{"formula": "lone S ad-atom on Rh(110)", "xc": "PBEsol", "distance to the nearest Rh atom (at its lowest site) [Å]": 2.28, "height above the clean surface's outermost atom (at its lowest site) [Å]": 0.97, "Bader charge (at its lowest site) [e]": -0.37, "magnitude of its Hirshfeld spin moment (at its lowest site) [μB]": 0.00}